Calculated properties

DD-r2SCAN gives Sn on In's site in zinc-blende InP (F-43m) (in its lowest form at each charge) a charge-state +1 relaxation volume, Fermi level pinned to the valence band edge of 1.6 Å3, a relaxation volume ΔV_rel of the +1 charge state, Fermi energy at the conduction band edge of 15.6 Å3, a rate of change of the formation energy with equibiaxial tensile strain in (001), charge +1, Fermi level at the top of the valence band of -6 meV/% and a strain derivative of the defect formation energy under uniaxial tension along [110], charge state +1, Fermi level at the VBM of -3 meV/%. GGA-PBEsol gives the band of the wag of CH2 bonded to C and O (the higher in wavenumber of 2 such; one mode per cell) at the reacting site after the step O-HfCl3* + glycol → O-HfCl2(OCH2CH2OH)* + HCl (earlier: HfCl4 binds at O-H and loses Cl as HCl) on α-cristobalite SiO2(101) slab bearing 4.9 single silanols (≡Si-OH) per square nanometer of surface (simulation cell of 1.6 nm²) (remark: not checked against measurements; another conformer than in r2SCAN+rVV10; the product may have lower forms; rough, from few k-points) an absolute IR intensity A per cell (E ∥ surface, both directions summed) of 1.3 km/mol. r2SCAN with semicore states gives an O atom (bonded to 1 In and 2 Ga at 1.87 to 2.10 Å) in amorphous InGaZnO_x (In/Ga/Zn molar ratio 3/2/1) (pristine, quenched model 8) (remark: such values missed their lab check; a learned potential made the glass) a C_Q(¹⁷O) of 6.16 MHz. ωB97X-D3(BJ) gives the transition structure for the gas-phase insertion reaction between YCl3 and SiF2 to give Y(SiClF2)Cl2 (singlet pathway) a r(Y–Cl) for the bond being broken of 3.32 Å, a MBO of the breaking Y–Cl bond of 0.14, a d(Y–Si) of the forming bond of 2.74 Å, a MBO of the forming Y–Si bond of 0.57, a d(Si–Cl) of the forming bond of 2.10 Å and a MBO of the forming Si–Cl bond of 1.07. r2SCAN ΔSCF on r2SCAN+rVV10 geometries gives a C atom (bonded to 3 H and Al; one of 2 alike) of intact adsorbed AlMe2(OiPr) on bare MgO (100) substrate (adsorption density 0.71 nm⁻²) (remark: its lab check passed, but had no case like this) a C 1s binding energy (referenced to the vacuum level of the adsorbate-free surface, calibrated to one measured line) of 287.97 eV. GGA-PBEsol predicts that the band of the C-H stretch of CH2 bonded to two C (the higher in wavenumber of 2 such; one mode per cell) at the reacting site after the step Ru(chd)(CO)3 → Ru(chd)(CO)2* + CO (chd = 1,3-cyclohexadiene) on α-Al2O3(0001) (hydroxylated, bridging OH: 15.3 nm⁻²) (simulation cell of 1.4 nm²) (remark: such values missed their lab check in r2SCAN+rVV10; the product may have lower forms) has a harmonic frequency of 2981 cm⁻¹. r2SCAN+rVV10 gives initially clean NbN(100) with 5.2 nm⁻² of N replaced, each by 3 F (cell area 0.78 nm²) (remark: a rebuilt layer, which a real surface needn't reach; the slab may be too thin) a mean atoms-in-molecules (AIM) charge by Bader partitioning for added F with Nb coordination number 2 of -0.72 e and a r(F-Nb), average bond length for added F atoms bonded to 2 Nb of 2.088 Å. LAK on r2SCAN geometries gives an O atom (bonded to 1 In, 1 Ga and 1 Zn; 2.84 Å from the defect) at an O vacancy holding one H (charge -1; as H on metal; the missing O was bonded to 1 In, 1 Ga and 1 Zn; nearest metals Zn at 1.7 Å, Ga at 1.9 Å, In at 2.6 Å, Ga at 3.0 Å and Ga at 3.4 Å) in amorphous InGaZnO_x (In/Ga/Zn molar ratio 1/2/1) (remark: such values missed their lab check; a learned potential made the glass; it may ionize in a larger cell; metals trap two of the electrons, and in HSE06 such forms are almost never as stable as charge +1) a C_Q(¹⁷O) of 5.38 MHz. r2SCAN molecular dynamics predicts that the recoil ejection of Zn from the surface of hydroxylated wurtzite ZnO(0001), with 5.6 bridging OH per nm² (Zn bonded to 4 O atoms of the slab and 2.37 Å lower than the highest atom, initial velocity along the outward normal, 1.08 nm² supercell, T = 0 K) (remark: not checked against measurements) has an outward translational energy of desorbed Zn(OH) (estimated, 12.24 eV recoil) of 1.94 eV, an outward translational energy of desorbed Zn(OH) (estimated, 12.77 eV recoil) of 2.63 eV and an outward translational energy of desorbed Zn(OH) (estimated, 13.9 eV recoil) of 3.83 eV. r2SCAN+rVV10 gives a bilayer of BiTeCl (Te-Bi-Cl from the bottom) on BiTeCl (Cl-Bi-Te from the bottom) in AcB CaB stacking (stacking sequence read from the bottom up, capital letters denote anions) (remark: not checked against measurements) a valence band maximum at the Γ point with respect to the top-surface vacuum level of -6.650 eV, a fraction of the VBM probability density in layer 1 from the bottom of 50 %, a fraction of the VBM probability density in layer 2 from the bottom of 50 %, an energy of the conduction band bottom at the zone centre with the top-side vacuum level set to zero of -5.044 eV, a wavefunction weight on layer 1 from the bottom at the conduction band edge Ec of 54 % and a wavefunction weight on layer 2 from the bottom at the conduction band edge Ec of 46 %. LAK + defect scattering theory gives an added Cu atom in CoSi2 (Fm-3m) (having taken the site of one Co, which it pushed off) (remark: not checked against measurements; less reliable, as a host atom has left its site) a specific residual resistivity (dilute limit) of 10.1 μΩ cm per at.%. r2SCAN+rVV10 gives the reaction Hf-O + H2 → Hf-H + H-O of one molecule with one Hf-O bond in Hf2Si2O5N2 in non-crystalline form (transition state at one 2.21 Å bond chosen for its low TS energy, attacked Hf coordinated by 6 O, leaving O by 3 Hf at 99° and 137° to that bond) (remark: a learned potential made the glass; other bonds change too; the attacked bond doesn't fully break; a higher saddle may lie on the way) an attacked-Hf Bader charge of 2.56 e, a q_Bader(leaving O) of -1.25 e, a Bader charge on the attacking H atom of the molecule of -0.43 e and a Bader charge on the transferred H atom of 0.42 e. harmonic transition-state theory on r2SCAN+rVV10//rev-vdW-DF2 predicts that the formation of CHOH* and O* from HCOOH* on the Rh(111) slab with Cp preadsorbed at a surface density of 1.3 nm⁻² (A = 1.57 nm²) (remark: the same calculation in rev-vdW-DF2 missed its lab check on clean surfaces' barriers; the slab's lower magnetic state isn't used) has a log₁₀ of the forward rate constant kf (s⁻¹) at 200 °C of 2.1, a log₁₀ of the forward rate constant kf (s⁻¹) at 300 °C of 3.8, a log₁₀ of the forward rate constant kf (s⁻¹) at 400 °C of 5.0 and a log10 of the backward rate constant in site⁻¹ s⁻¹ at 300 °C and unit coverages of 5.0. ωB97M-V/SMD//B3LYP-D4 predicts that aqueous HF2⁻ cleavage of the Sn-O bond in Sn(OH)3-OIn(OH)2(H2O), a cluster model of an oxide of In, Ga, Zn or Sn (e.g. IGZO, ITO) (3 extra explicit H2O, [etchant] = 1 M, incoming ligand coordinates to the metal first) (remark: this method missed its lab check; includes the metal's uptake of water; the metal may hold too few waters; forms with a further bridge, which can be much lower, were left out) has a ΔGPC relative to isolated reactants (T = 25 °C) of -121.9 kJ/mol. RPBE predicts that a single Hf adatom at a B step (with a triangular microfacet) of Al(111) (remark: the adatom is metastable, as it's lower once it enters or rearranges the surface) has an adatom energy at the step bottom relative to the terrace of -1.130 eV. RPBE on rescaled rev-vdW-DF2 geometries gives one tungsten atom incorporated on the titanium sublattice of TiSi at 0.4 Å below the Si/Ti-terminated (210) face (b shortest, a longest axis (b < c < a)) (remark: the same calculation in rev-vdW-DF2 missed its lab check on pure metals; not fully relaxed) an E_f(W_Ti) with respect to solid W and Ti of 1.12 eV and an energy change on moving the impurity to this site from an equivalent site 5.1 Å below the surface of -0.20 eV. r2SCAN+rVV10 gives the reaction Ge-H* + SiH(NMe2)3 → Ge-SiH(NMe2)2* + HNMe2 (ligand exchange on a hydrogen-ended surface) on Ge(100)-(2×1), with one H on each dimer atom (1.28 nm² cell) (remark: not checked against measurements; includes a rearrangement after desorption) an overall reaction barrier, maximum energy rise from any state to a subsequent state, including product desorption of 0.76 eV. PBEsol with a finer k-mesh on r2SCAN+rVV10 geometries predicts that a shorted capacitor of wurtzite AlN (0001) between NiAl(110) electrodes (8 cation planes thick, CsCl-type NiAl strained to fit the film, abrupt single-domain model, polarized from bottom to top, with one N moved from the film's outermost layer into the electrode at the bottom interface, one per 42 Å², neutral cell) (remark: not checked against measurements; the electrode is strained by up to 6.0%; an electrode reconstructed) has an energy to remove that N from the film and insert it into the electrode of 3.47 eV. r2SCAN + T-matrix and Boltzmann transport predicts that a S substitutional on Ge in zinc-blende GeSi (ordered approximant, 1×10²⁶ neutral defects/m³) (remark: this method missed its lab check; rough, as its electronic state depends on the k-points; the real, disordered material conducts heat much less well; rough, as a distortion around the defect is nearly unstable; sensitive to a small gap between the defect's levels) has a lattice contribution to thermal conductivity at 300 K including boundary scattering with Lb = 20 nm of 6.99 W/(m K), a lattice contribution to thermal conductivity at 300 K including boundary scattering with Lb = 100 nm of 11.9 W/(m K) and a lattice contribution to thermal conductivity at 300 K including boundary scattering with Lb = 1000 nm of 15.4 W/(m K). GGA-PBEsol gives N diffusion along the Σ11 (332)[1-10] symmetric tilt grain boundary in bcc Mo (remark: the same calculation in r2SCAN missed its lab check) a relative energy of substitutional N, referenced to the most stable N state there of 2.34 eV and an excess energy of N on an interstitial site over the most favorable N configuration there of 0.00 eV. optB86b-vdW on r2SCAN geometries gives a Cd substitutional on Hf in cubic HfN (#225) (chemical-potential range limited by precipitation of the pure elements or by vacancies forming spontaneously, without other compounds as competing phases) (remark: not checked against measurements) a solution energy of Cd under Hf-rich conditions, relative to bulk Cd of 4.28 eV and a solution energy of Cd under N-rich conditions, relative to bulk Cd of 2.62 eV. PBEsol + non-self-consistent spin-orbit coupling on rescaled r2SCAN geometries predicts that a free-standing 1.05 nm thick (10-11) film of Re (P63/mmc) (10 atomic layers, both faces Re-terminated and cut 0.35 Å above the next layer, 300 K, current along [11-2-3]) (remark: not checked against measurements) has a Sharvin conductance per unit width with EF shifted by -0.2 eV of 8.95 G₀/nm, a Sharvin conductance per unit width with EF shifted by -0.1 eV of 7.66 G₀/nm, a Sharvin conductance per unit width with EF shifted by +0.1 eV of 7.86 G₀/nm and a Sharvin conductance per unit width with EF shifted by +0.2 eV of 9.25 G₀/nm. RPBE//rev-vdW-DF2 gives Si3H8* → SiH3SiH2* + SiH3* on silicon-terminated C54-TiSi2(111) with 5.9 preadsorbed I/nm² (A = 1.36 nm²) (remark: not checked against measurements; it may split as it lands; the layer rearranges into a higher form than its reference, and a lower one may exist; the surface itself rearranges; the layer has a lower arrangement that the search missed) a reaction energy for separately adsorbed reactants and products of 0.58 eV. binary-encounter-Bethe (BEB) theory on G0W0 levels//ωB97X-D3(BJ) predicts that gaseous Ru(chd) (name: (1,3-cyclohexadiene)ruthenium) (remark: not checked against measurements) has a ⟨σ_ion v⟩ for Maxwellian electrons at kT_e = 2 eV of 2.8e-15 m³/s, a ⟨σ_ion v⟩ for Maxwellian electrons at kT_e = 3 eV of 1.4e-14 m³/s, a ⟨σ_ion v⟩ for Maxwellian electrons at kT_e = 5 eV of 5.8e-14 m³/s and a ⟨σ_ion v⟩ for Maxwellian electrons at kT_e = 10 eV of 2.3e-13 m³/s. r²SCAN gives a suspended (110)-oriented film, 0.47 nm in thickness, of cubic TaC (#225) (3-layer slab at 300 K, current in the [1-10] direction) (remark: not checked against measurements; magnetic here, unlike the bulk, perhaps spuriously) a Sharvin conductance per unit width of 5.54 G₀/nm, a Sharvin conductance per unit area of 0.906 ×10¹⁵ S/m², a ballistic conductance per area normalized to the bulk value of 0.844, a conductivity relative to bulk at the same constant relaxation time of 0.549 and a ratio of majority-spin to total ballistic conductance of 51 %. LAK ΔSCF on r2SCAN geometries predicts that an In atom (with a share of the trapped electrons; neighbours O at 2.16, 2.27, 2.27 and 2.36 Å; nearest metal In at 3.04 Å; 1.6 Å from the defect) at an O vacancy with one H 2.3 Å away (charge -1; as H on metal; the missing O was bonded to 2 In and 1 Zn; the metals nearest to the vacant site are In at 1.6 Å, In at 1.8 Å, Zn at 2.3 Å, Zn at 2.8 Å and Zn at 3.3 Å) in amorphous InGaZnO_x (In/Ga/Zn molar ratio 2/1/2) (remark: not checked against measurements; a learned potential made the glass; metals trap two of the electrons, and in HSE06 such forms are almost never as stable as charge +1; without the cell's charged background, about 0.2 eV higher per unit of positive charge) has an In 3d core-level binding energy shift relative to the In average in the defect-free film of -0.06 eV. r2SCAN+rVV10 gives the reaction O-Ga(NMe2)2* + H2O → O-Ga(NMe2)(OH)* + HNMe2 (co-reactant's ligand exchange; following O-H* + Ga(NMe2)3 → O-Ga(NMe2)2* + HNMe2; the grafted Ga is bonded to one O and one OH of the surface) on hydroxylated β-Ga2O3(010) surface (5.8 terminal OH nm⁻², 5.8 bridging OH nm⁻²) (surface supercell of 1.37 nm²) (remark: the saddle covers only a later part of the step) a R(Ga-O) in the transition-state geometry, new bond of 1.84 Å, a R(H-O) in the transition-state geometry, new bond of 0.96 Å, a R(H-N) in the transition-state geometry, new bond of 1.41 Å, a TS bond length of the shorter of the two O–H bonds that are cleaved of 1.17 Å, a TS bond length of the longer of the two O–H bonds that are cleaved of 2.84 Å and a transition-state interatomic distance of the Ga–N bond broken in the reaction of 1.96 Å. PBEsol on r2SCAN+rVV10 geometries gives ferroelectric orthorhombic (Pca2_1) ZrO2(001) sandwiched between CoAl(110) electrodes under short-circuit conditions (tFE = 8 cation layers, CoAl (CsCl type) strained to the FE, abrupt interfaces, single domain, P referenced to Fm-3m fluorite) (remark: the same calculation in HSE06 missed its lab check; the electrode is strained by up to 6.5%; sensitive to spin) an EC − EF at the interface that the polarisation points away from of 0.91 eV, a conduction-band offset from the electrode Fermi level (P toward the interface) of 1.96 eV and a hole injection barrier at the electrode to which the polarization points of 1.89 eV. r2SCAN on r2SCAN+rVV10 geometries predicts that a surface N atom (bonded to 3 Ti, and to Ta of the adsorbate; 0.2 Å above the adsorbate-free surface's top heavy atom) beside the adsorbed product of the step N-H* + Ta(NMe2)5 → N-Ta(NMe2)4* + HNMe2 on TiN(111) with a complete NH monolayer at the would-be N positions (adsorption density 1.08 nm⁻²) (remark: an idealized termination; the product may have lower forms) has a Bader charge on N in the ground state of -1.59 e and a Bader charge of N with the core hole (hole charge included) of -1.35 e. r²SCAN gives Co substituting for Al at the Σ9 (221)[1-10] symmetric tilt grain boundary in CsCl-type NiAl (substituting for Al 2.3 Å from the boundary plane, one solute atom per 0.74 nm²) (remark: not checked against measurements) an E_seg relative to a substitutional site in bulk NiAl (negative if bound) of -0.07 eV. LC-ωPBE-D3(BJ)/SMD//B3LYP-D4 predicts that the oxidation of the In–As bond in the InAs cluster model In(OH)2(H2O)-AsH2 by H2O2 in aqueous solution (1 extra explicit H2O, 1 M etchant, multistep oxidation) (remark: this method missed its lab check; includes the metal's uptake of water; the metal may hold too few waters) has a ΔGPC relative to isolated reactants (T = 25 °C) of -266.2 kJ/mol. r²SCAN predicts that an In atom (with a share of the trapped electrons; neighbours O at 2.06, 2.21, 2.22 and 2.24 Å; nearest metal In at 3.01 Å; 1.94 Å from the defect) at an O vacancy (charge 0; the missing O was bonded to 3 In; nearest metals In at 1.8 Å, In at 1.9 Å, In at 2.4 Å, Zn at 3.0 Å and In at 3.8 Å) in amorphous In-Zn oxide (In:Zn = 5:1) (remark: a learned potential made the glass) has a Δns in the atomic sphere relative to the same atom without the defect of 0.07.